Simulation summary

Formula; Symmetry; System; Theory; Binding energy of one added H atom [eV]; Volume that one added H atom takes up [Å³]; Change of the cell's net moment with one H atom added [μB]
beryllium aluminate; Fd-3m, cubic; hydrogen at an interstitial site; r²SCAN; -3.71; 3.7; 1
BiNb₁₈Sb₁₀Te₃₁; P3m1, trigonal; hydrogen at an interstitial site; r²SCAN+rVV10; -1.09; 4.0; 0.00